At the PBEsol+DMFT level, FeIr2Co (space group Pmmn) shows a calculated electronic band gap of 0.00 eV. According to rMS-RPBEl, AlBN2 (space group P3m1) has a mean atomic volume of 8.4 Å^3/atom. At the TM level, SnZnSi2O6 (space group R3) (remark: doubtful: it includes the strain energy of another functional's geometry) shows a formation energy from the elements of -2.19 eV per atom. According to PET-MAD-S 1.6 (machine-learned potential), Ta5Al3 (space group I4/mcm) has a B0 of 170 GPa. According to LAK, La2FePdGe4 (space group Amm2) (spins ferromagnetic) has a DOS near EF (about ±0.4 eV) of 0.551 states/eV per atom, a degree of spin polarisation around EF of -33.15 % and a largest single-site spin moment (m_max) of 2.661 μ_B. At the PBEsol level, Co4NiCu5 (space group Cm) shows a mean atomic volume of 10.9 Å^3/atom. According to HISS, MnAlB (space group C2/m) has a calculated minimum direct band gap of 1.418 eV. According to SevenNet-l3i5 (machine-learned potential), SrAg2BiF8 (space group P-1) has a polycrystalline shear modulus in the Voigt-Reuss-Hill approximation of 17.71 GPa, a Young's modulus (Voigt–Reuss–Hill average) of 47.31 GPa, a Poisson's ratio (Voigt–Reuss–Hill average) of 0.336, an isotropic aggregate VP of 3.513 km/s, a transverse acoustic velocity vT in polycrystalline form of 1.746 km/s and a θD from the mean sound velocity of 232.3 K. At the PBEsol+DMFT level, Cr2TiVN4 (space group Cm) (on the lattice of Cr2TiNbN4) shows a largest screened d-shell local moment in the paramagnetic phase of 2.753 μ_B and a max. instantaneous d moment of 2.996 μ_B. At the mTASK level, MgMnMo2O8 (space group P2) (+0.5% biaxial strain in the (010) plane) shows a net magnetization of 0.42 Bohr magnetons per atom. According to r2SCAN, La2Ni3MnSi4 (space group P-4m2) has a DOS near EF (about ±0.2 eV) of 0.512 states/eV per atom, a degree of spin polarisation around EF of 7.45 %, a polycrystalline shear modulus in the Voigt-Reuss-Hill approximation of 64.36 GPa, a Young's modulus (Voigt–Reuss–Hill average) of 162.7 GPa, an elastic tensor component C11 of 201.8 GPa and an elastic tensor component C12 of 55.15 GPa. At the HSE06 level, Ti4AlGeC2 (space group P-6m2) shows a frequency of the lowest Γ-point optical mode (negative values denote imaginary frequencies) of 106.4 cm⁻¹. At the PBEsol0 level, LiNbN2 (space group R-3m) shows a calculated minimum direct band gap of 2.897 eV. At the M06-SX level, Y2Pt4MgGa (space group P-3m1) shows a DOS near EF (about ±0.2 eV) of 0.324 states/eV per atom. At the HSE06 level, NbGe2 (space group I4/mmm) (-1.5% biaxial strain in the (001) plane) shows a DOS near EF (about ±0.2 eV) of 0.241 states/eV per atom, an average band velocity magnitude at EF of 8.472 10⁵ m/s, a strain-induced change in total energy of 8.621 meV per atom and a mean in-plane stress σ∥ (positive = tensile) of -5.489 GPa. At the PET-OMat-S (machine-learned potential) level, In6P3AsSb2 (space group P3m1) shows an elastic tensor component C44 of 19.63 GPa, a Poisson's ratio (Voigt–Reuss–Hill average) of 0.297, a Vickers hardness predicted by an empirical model of 3.289 GPa, an isotropic aggregate VP of 3.871 km/s, a transverse acoustic velocity vT in polycrystalline form of 2.079 km/s and a θD from the mean sound velocity of 221.9 K.